1. BaCr2O4 (space group Fd-3m): GGA-PBE largest site-resolved magnetic moment 2.49 Bohr magnetons, spontaneous magnetization 0.74 T, E(lowest non-FM order) − E(FM) 8 meV per magnetic atom
2. NaCoPO4 (space group P21): GGA-PBE largest site-resolved magnetic moment 2.36 Bohr magnetons, spontaneous magnetization 0.00 T, E(lowest non-FM order) − E(FM) -1 meV per magnetic atom